PBE0-D3(BJ)//ωB97X-D3(BJ) gives the gas-phase dissociative electron attachment e⁻ + AlF → Al + F⁻ (remark: not checked against measurements) a thermochemical threshold E_th(0 K) of 3.48 eV.

r2SCAN-D4//ωB97X-D3(BJ) gives the gas-phase dissociative electron attachment e⁻ + PhPO3H2 → C6H6O2P (SMILES O=[P](O)c1ccccc1) + OH⁻ (parent molecule: phenylphosphonic acid) (remark: not checked against measurements) a thermochemical threshold E_th(0 K) of 3.16 eV.

PBE0-D3(BJ)//ωB97X-D3(BJ) predicts that the In(OH)⁻ + F dissociation channel of electron attachment to an isolated InF(OH) molecule (remark: not checked against measurements) has a thermochemical threshold E_th(0 K) of 2.68 eV.

B2GP-PLYP-D3(BJ)//ωB97X-D3(BJ) gives the gas-phase dissociative electron attachment e⁻ + SnMeCl → SnCl + CH3⁻ (remark: not checked against measurements) a thermochemical threshold E_th(0 K) of 2.37 eV.

CCSD(T)//ωB97X-D3(BJ) gives the gas-phase reaction e + NO → O⁺ + N + 2e (remark: not checked against measurements) a thermochemical threshold E_th(0 K) of 19.85 eV.

r2SCAN-D4//ωB97X-D3(BJ) gives the gas-phase dissociative ionization e⁻ + ZnEt(OiPr) → Zn(OiPr) + C2H5⁺ + 2 e⁻ (remark: not checked against measurements) a thermochemical threshold E_th(0 K) of 10.99 eV.

ωB97M-V//ωB97X-D3(BJ) gives the gas-phase EI fragmentation pathway HNSi + e⁻ → SiN + H⁺ + 2e⁻ (parent molecule: iminosilylene) (remark: not checked against measurements) a thermochemical threshold E_th(0 K) of 18.93 eV.

ωB97M-V//ωB97X-D3(BJ) gives the gas-phase dissociative electron attachment e⁻ + SnCl2(OiPr) → SnCl2 + OiPr⁻ (remark: not checked against measurements) a thermochemical threshold E_th(0 K) of -0.34 eV.

B2GP-PLYP-D3(BJ)//ωB97X-D3(BJ) predicts that the gas-phase dissociative electron attachment e⁻ + Ta(NtBu)Cl → TaCl⁻ + NtBu (remark: not checked against measurements; includes a large, rough spin-orbit shift) has a thermochemical threshold E_th(0 K) of 5.14 eV.

B2GP-PLYP-D3(BJ)//ωB97X-D3(BJ) gives the gas-phase dissociative electron attachment e⁻ + ZnEtBr → ZnEt⁻ + Br (remark: not checked against measurements) a thermochemical threshold E_th(0 K) of 3.32 eV.

B2GP-PLYP-D3(BJ)//ωB97X-D3(BJ) gives the ionizing electron–Ru(C₂H₄)(CO) collision in the gas phase that yields the Ru(CO) cation, a neutral C₂H₄ fragment and 2 free electrons (remark: not checked against measurements; a ground state's spin is unsure) a thermochemical threshold E_th(0 K) of 9.40 eV.

ωB97M-V//ωB97X-D3(BJ) predicts that the gas-phase ion-pair formation e⁻ + SnH(OMe)2 → SnH(OMe)⁻ + OCH3⁺ (rearranged) + e⁻ (remark: not checked against measurements) has a thermochemical threshold E_th(0 K) of 7.99 eV.

CCSD(T)//ωB97X-D3(BJ) gives the gas-phase dissociative ionization e⁻ + GeCl2(OH2) → GeCl(OH2)⁺ + Cl + 2 e⁻ (remark: not checked against measurements) a thermochemical threshold E_th(0 K) of 10.58 eV.

CCSD(T)//ωB97X-D3(BJ) predicts that dissociative electron capture by gaseous InCl₂(NH₂) to form the InCl₂⁻ anion and neutral NH₂ (remark: not checked against measurements) has a thermochemical threshold E_th(0 K) of -0.38 eV.

r2SCAN-D4//ωB97X-D3(BJ) predicts that dissociative electron capture by gaseous Pt(CO)₃ to form the Pt(CO)₂⁻ anion and neutral CO (remark: not checked against measurements) has a thermochemical threshold E_th(0 K) of 0.04 eV.

CCSD(T)//ωB97X-D3(BJ) gives the gas-phase dissociative ionization e⁻ + Ta(OMe)2 → Ta(OMe)⁺ + OCH3 + 2 e⁻ (remark: not checked against measurements; a ground state's spin is unsure) a thermochemical threshold E_th(0 K) of 12.11 eV.